DFT results

- BaIr2GaP(001) surface (#107), terminated by half a plane of Ba, with P beneath and, on the other side, terminated by half a plane of Ba, with Ga beneath: r²SCAN mean surface energy γ 0.79 J/m2, mean tensile surface stress averaged over in-plane directions 0.8 N/m
- AgGaTeS (I212121), Te vacancy: r2SCAN+rVV10 with HSE06 band edges (remark: further charges may be stable) (+2/0) level relative to the valence band maximum 0.31 eV, (+2/0) level's depth below the conduction band minimum 1.28 eV, (0/-2) level relative to the valence band maximum 1.04 eV, (0/-2) level's depth below the conduction band minimum 0.55 eV
- ZnSnSbAs (#9), Nb on the Sn site (Nb_Sn), in the growth that favours it most: r2SCAN+rVV10 with HSE06 band edges ΔEf(q = +1) with the Fermi energy at the VBM 2.45 eV, ΔEf(q = 0) with the Fermi energy at the VBM 2.34 eV, ΔEf(q = -1) with the Fermi energy at the VBM 2.67 eV, ΔEf(q = -2) with the Fermi energy at the VBM 4.06 eV
- Y3In3WO12 (#148), random solid solution: HSE06 calculated bandgap energy 4.17 eV
- tetragonal SiS2 (I-42d), N on S's site, in the growth that favours it most: r2SCAN with HSE06 band edges ΔEf(q = +1) with the Fermi energy at the VBM 2.70 eV, ΔEf(q = 0) with the Fermi energy at the VBM 2.57 eV, ΔEf(q = -1) with the Fermi energy at the VBM 3.63 eV
- Cs2Mn3Te4(010) surface (#72), Mn-terminated, with CsTe2 beneath: r2SCAN+rVV10 magnetic moment within the atomic spheres of the uppermost Mn atoms 4.32 μ_B
- K2Ag2GeS4 (#70), Ag vacancy diffusion, ion charge: 1, path: the easiest: r2SCAN on a learned potential's paths activation energy for migration 0.90 eV
- half-Heusler TiNiSn(100) surface, terminated by half a plane of Ni, with TiSn beneath: r²SCAN surface energy γ 2.04 J/m2